Simulation summary

PbSnBi2 [P3m1], +1.5% biaxial strain in the (0001) plane by PBE (remark: doubtful) => maximum distance from Sn to its first-shell neighbors 3.694 Å